Calculated properties

Compound & Space group & Method & Result \\
\hline
tetragonal Ba$_{2}$AlMoO$_{6}$ & I4/mmm, no. 139 & r2SCAN+U & Ba-site V$_{zz}$ -4.15 ×10²¹ V/m²; quadrupole asymmetry parameter for barium 0.00; Ba NQCC (absolute value) 23.7 MHz; highest Ba NQR frequency 11.8 MHz; Al-site V$_{zz}$ 1.32 ×10²¹ V/m²; quadrupole asymmetry parameter for aluminum 0.00 \\
tetragonal Fe$_{3}$Co$_{4}$Pt & P4/mmm, no. 123 & r²SCAN & Co-site V$_{zz}$ 1.19 ×10²¹ V/m²; quadrupole asymmetry parameter for cobalt 0.69; Co NQCC (absolute value) 12.1 MHz; highest Co NQR frequency 2.46 MHz \\
monoclinic KCu$_{2}$Mg$_{2}$V$_{3}$O$_{12}$ & C2/c, no. 15 & r2SCAN+U & K-site V$_{zz}$ -2.16 ×10²¹ V/m²; quadrupole asymmetry parameter for potassium 0.21; K NQCC (absolute value) 3.14 MHz; highest K NQR frequency 1.58 MHz; Mg-site V$_{zz}$ 1.20 ×10²¹ V/m²; quadrupole asymmetry parameter for magnesium 0.26 \\
La2CF & R-3m & r²SCAN & La-site V$_{zz}$ 6.33 ×10²¹ V/m²; quadrupole asymmetry parameter for lanthanum 0.00; La NQCC (absolute value) 31.5 MHz; highest La NQR frequency 6.76 MHz; C-site V$_{zz}$ 0.31 ×10²¹ V/m²; quadrupole asymmetry parameter for carbon 0.00 \\
triclinic Hg$_{2}$SiF$_{6}$ & P$\bar{1}$, no. 2 & r2SCAN+rVV10 & Si-site V$_{zz}$ 2.15 ×10²¹ V/m²; quadrupole asymmetry parameter for silicon 0.50 \\
cubic La$_{3}$RuBr$_{3}$ & I4$_{1}$32, no. 214 & r2SCAN+rVV10 & La-site V$_{zz}$ 3.47 ×10²¹ V/m²; quadrupole asymmetry parameter for lanthanum 0.55; La NQCC (absolute value) 17.3 MHz; highest La NQR frequency 3.59 MHz; Ru-site V$_{zz}$ -6.99 ×10²¹ V/m²; quadrupole asymmetry parameter for ruthenium 0.00 \\
orthorhombic Sr$_{2}$MgZrS$_{5}$ & Cmc2$_{1}$, no. 36 & r²SCAN & Mg-site V$_{zz}$ 2.36 ×10²¹ V/m²; quadrupole asymmetry parameter for magnesium 0.65; Mg NQCC (absolute value) 11.4 MHz; highest Mg NQR frequency 3.19 MHz; Zr-site V$_{zz}$ -6.05 ×10²¹ V/m²; quadrupole asymmetry parameter for zirconium 0.59 \\
SrAc2S4 & I-42d & r2SCAN+rVV10 & S-site V$_{zz}$ -1.62 ×10²¹ V/m²; quadrupole asymmetry parameter for sulfur 0.74; S NQCC (absolute value) 2.71 MHz; highest S NQR frequency 1.48 MHz \\
orthorhombic LaCoSi$_{2}$ & Cmcm, no. 63 & r²SCAN & La-site V$_{zz}$ 4.33 ×10²¹ V/m²; quadrupole asymmetry parameter for lanthanum 0.72; La NQCC (absolute value) 21.6 MHz; highest La NQR frequency 4.37 MHz; Co-site V$_{zz}$ 1.36 ×10²¹ V/m²; quadrupole asymmetry parameter for cobalt 0.96 \\
hexagonal Zr$_{5}$AgSb$_{3}$ & P6$_{3}$/mcm, no. 193 & r²SCAN & Ag-site V$_{zz}$ -1.92 ×10²¹ V/m²; quadrupole asymmetry parameter for silver 0.00; Sb-site V$_{zz}$ 3.12 ×10²¹ V/m²; quadrupole asymmetry parameter for antimony 0.27; Sb NQCC (absolute value) 41.0 MHz; highest Sb NQR frequency 12.1 MHz \\
tetragonal Ga(NO$_{2}$)(NO$_{3}$)$_{4}$ & I$\bar{4}$, no. 82 & r2SCAN+rVV10 & Ga-site V$_{zz}$ -0.19 ×10²¹ V/m²; quadrupole asymmetry parameter for gallium 0.00; Ga NQCC (absolute value) 0.786 MHz; highest Ga NQR frequency 0.393 MHz \\
Ta5Nb2W & Pbam & r²SCAN & Nb-site V$_{zz}$ -4.79 ×10²¹ V/m²; quadrupole asymmetry parameter for niobium 0.58; Nb NQCC (absolute value) 37.1 MHz; highest Nb NQR frequency 6.01 MHz; W-site V$_{zz}$ 4.13 ×10²¹ V/m²; quadrupole asymmetry parameter for tungsten 0.34 \\
tetragonal TiSn$_{2}$O$_{4}$ & P4$_{2}$/mbc, no. 135 & r²SCAN & Ti-site V$_{zz}$ 1.87 ×10²¹ V/m²; quadrupole asymmetry parameter for titanium 0.42; Ti NQCC (absolute value) 11.2 MHz; highest Ti NQR frequency 2.35 MHz; Sn-site V$_{zz}$ -23.3 ×10²¹ V/m²; quadrupole asymmetry parameter for tin 0.37 \\
La2ZnAl3 & P63/mmc & r²SCAN & La-site V$_{zz}$ 13.7 ×10²¹ V/m²; quadrupole asymmetry parameter for lanthanum 0.00; La NQCC (absolute value) 68.3 MHz; highest La NQR frequency 14.6 MHz; Zn-site V$_{zz}$ 1.31 ×10²¹ V/m²; quadrupole asymmetry parameter for zinc 0.00 \\
trigonal Cs$_{3}$Rb$_{2}$NpF$_{9}$ & P$\bar{3}$m1, no. 164 & r2SCAN+U & Rb-site V$_{zz}$ -0.29 ×10²¹ V/m²; quadrupole asymmetry parameter for rubidium 0.00; Rb NQCC (absolute value) 0.936 MHz; highest Rb NQR frequency 0.468 MHz \\
Ba2AlTiTe5 & Cmc21 & r2SCAN+rVV10 & Al-site V$_{zz}$ -1.14 ×10²¹ V/m²; quadrupole asymmetry parameter for aluminum 0.52; Al NQCC (absolute value) 4.06 MHz; highest Al NQR frequency 1.16 MHz; Ti-site V$_{zz}$ 6.00 ×10²¹ V/m²; quadrupole asymmetry parameter for titanium 0.19 \\
C16H16ClNO3S & P21 & r2SCAN+rVV10 & N-site V$_{zz}$ -11.7 ×10²¹ V/m²; quadrupole asymmetry parameter for nitrogen 0.11; N NQCC (absolute value) 5.76 MHz; highest N NQR frequency 4.47 MHz; S-site V$_{zz}$ -18.6 ×10²¹ V/m²; quadrupole asymmetry parameter for sulfur 0.83 \\
orthorhombic MgZn$_{2}$Al & Cmcm, no. 63 & r²SCAN & Mg-site V$_{zz}$ 0.54 ×10²¹ V/m²; quadrupole asymmetry parameter for magnesium 0.57; Mg NQCC (absolute value) 2.58 MHz; highest Mg NQR frequency 0.733 MHz; Zn-site V$_{zz}$ -3.18 ×10²¹ V/m²; quadrupole asymmetry parameter for zinc 0.06 \\
Ag3AuZn4 & I4/mmm & r²SCAN & Zn-site V$_{zz}$ -0.37 ×10²¹ V/m²; quadrupole asymmetry parameter for zinc 0.50; Zn NQCC (absolute value) 1.10 MHz; highest Zn NQR frequency 0.316 MHz \\
tetragonal Ba$_{5}$Pd$_{2}$Ag & I4/mcm, no. 140 & r²SCAN & Pd-site V$_{zz}$ -6.62 ×10²¹ V/m²; quadrupole asymmetry parameter for palladium 0.35; Pd NQCC (absolute value) 106 MHz; highest Pd NQR frequency 31.0 MHz; Ag-site V$_{zz}$ -5.90 ×10²¹ V/m²; quadrupole asymmetry parameter for silver 0.00 \\
rhombohedral Tl$_{3}$(SeO$_{4}$)$_{2}$ & R$\bar{3}$m, no. 166 & r2SCAN+rVV10 & Se-site V$_{zz}$ -2.27 ×10²¹ V/m²; quadrupole asymmetry parameter for selenium 0.00 \\
cubic Ba$_{2}$InTeO$_{6}$ & Fm$\bar{3}$m, no. 225 & r²SCAN & Ba-site V$_{zz}$ 0.00 ×10²¹ V/m²; In-site V$_{zz}$ 0.00 ×10²¹ V/m²; Te-site V$_{zz}$ 0.00 ×10²¹ V/m²; O-site V$_{zz}$ 11.9 ×10²¹ V/m²; quadrupole asymmetry parameter for oxygen 0.00; O NQCC (absolute value) 7.37 MHz \\
CaCo3Si2 & P6/mmm & r²SCAN & Ca-site V$_{zz}$ 1.42 ×10²¹ V/m²; quadrupole asymmetry parameter for calcium 0.11; Ca NQCC (absolute value) 1.40 MHz; highest Ca NQR frequency 0.300 MHz; Co-site V$_{zz}$ 5.27 ×10²¹ V/m²; quadrupole asymmetry parameter for cobalt 0.19 \\
triclinic CuC$_{10}$N$_{2}$H$_{6}$Br$_{6}$ & P$\bar{1}$, no. 2 & r2SCAN+rVV10 & Cu-site V$_{zz}$ -3.98 ×10²¹ V/m²; quadrupole asymmetry parameter for copper 0.38; Cu NQCC (absolute value) 21.2 MHz; highest Cu NQR frequency 10.8 MHz; N-site V$_{zz}$ -5.12 ×10²¹ V/m²; quadrupole asymmetry parameter for nitrogen 0.23 \\